Simulation summary

trigonal CCr2Ru2 (P-3m1, trigonal) by PBE => energy of formation -0.03 eV per atom
ilmenite-type LiNbO3 (R-3, rhombohedral) by r2SCAN+rVV10 => net moment 0.00 μB per atom
orthorhombic BReV (Cmcm, orthorhombic) by PBE => net moment 0.00 μB per atom
Cs2RbOsO6 (Fmm2) by r2SCAN => density 5.36 g/cm³, cohesive energy 4.15 eV/atom